Calculated properties

formula & case & method & remark & variation of the valence band offset (VBO), taken as the edge of ZrSe$_2$ minus that of the polar layer [eV] & change in conduction band alignment (CBM of ZrSe$_2$ referenced to the polar layer's CBM) [eV] & shift in mean atomic-site electrostatic potential of ZrSe$_2$ with respect to that of the polar layer [V] \\
\hline
ZrSe$_2$/Al$_2$Se$_3$ heterobilayer with polar α-In$_2$Se$_3$-type Al$_2$Se$_3$ & commensurate 1×1 on 1×1 cell with the polar layer strained, on reversal of that layer's dipole to point toward ZrSe$_2$ instead of away & HSE06 on r²SCAN+rVV10 geometries & not checked against measurements & -1.911 & -1.834 & 1.886 \\